Formula, Symmetry, System, Method, Remark, Result
CaRuC, "P4/nmm, No. 129", at a pressure of 4.5 GPa, r²SCAN, -, density of states within about 0.2 eV of the Fermi level 0.482 states/eV per atom
Zr3AlP, "Cmcm, No. 63", -, HSEsol, -, density of states within about 0.2 eV of the Fermi level 0.564 states/eV per atom
Mn4Co2GaSi, "P-4m2, No. 115", "+2.4% biaxial strain in (001), no Poisson relaxation", GGA-PBEsol, doubtful, "density of states within about 0.2 eV of the Fermi level 0.574 states/eV per atom; spin polarisation near the Fermi level 87.39 %; largest spin moment on one atom 2.749 μB; energy relative to the unstrained cell 17.23 meV/atom; mean in-plane stress, positive in tension 10.01 GPa"
TaNbN, "P4/nmm, No. 129", -, HSE, -, density of states within about 0.2 eV of the Fermi level 0.410 states/eV per atom
I, "I4/mmm, No. 139", -, r²SCAN, -, density of states within about 0.2 eV of the Fermi level 0.451 states/eV per atom
2H-NbS2, -, under uniaxial strain of +2% in the [11-20] direction, r²SCAN+rVV10, -, density of states within about 0.2 eV of the Fermi level 0.900 states/eV per atom
ZrIrNiSn, R3m, -2.4% uniaxial strain along [11-20], vdW-DF-cx, -, density of states within about 0.2 eV of the Fermi level 0.680 states/eV per atom; mean Fermi velocity 3.440 10⁵ m/s
Ca2MgPt4Ge3, "P-4m2, No. 115", -, revTPSS, -, density of states within about 0.2 eV of the Fermi level 0.570 states/eV per atom
AuGaSTe, P3m1, -, r²SCAN+D3(BJ), -, density of states within about 0.2 eV of the Fermi level 0.347 states/eV per atom
MoPt3, I4/mmm, -, AM05, -, density of states within about 0.2 eV of the Fermi level 0.781 states/eV per atom; mean Fermi velocity 4.207 10⁵ m/s
CaCu4As2, "R-3m, No. 166", -, r²SCAN, -, density of states within about 0.2 eV of the Fermi level 0.183 states/eV per atom
TaPt3, "Pm-3m, No. 221", +1% biaxial strain parallel to (110), optB88-vdW, -, density of states within about 0.2 eV of the Fermi level 1.317 states/eV per atom; mean Fermi velocity 2.458 10⁵ m/s